Simulation summary

[transition-state theory on rev-vdW-DF2//r²SCAN+rVV10 (no better than guessing on published processes)] bare Cu(111) versus amorphous SiO2 with 4.1 F per nm², initial uptake of (cyclopentadienyl)tris(dimethylamido)hafnium with no inhibitor, under 10 Pa of precursor (remark: this method missed its lab check on sticking probabilities; first steps on ideal surfaces, not a film's selectivity; one patch of a glass that a learned potential made; the limits are for a further step that takes 1 s or no time; the slab has a lower form; this approach missed its lab check on selectivity; uptake on Cu(111) may be too high): lower limit of log10 of the uptake rate on Cu(111) over that on fluorinated SiO2 (150 °C) = 0.0, lower limit of log10 of the uptake rate on Cu(111) over that on fluorinated SiO2 (250 °C) = 0.3, lower limit of log10 of the uptake rate on Cu(111) over that on fluorinated SiO2 (350 °C) = 0.6, upper limit of log10 of the uptake rate on Cu(111) over that on fluorinated SiO2 (150 °C) = 4.6, upper limit of log10 of the uptake rate on Cu(111) over that on fluorinated SiO2 (250 °C) = 6.7, upper limit of log10 of the uptake rate on Cu(111) over that on fluorinated SiO2 (350 °C) = 8.2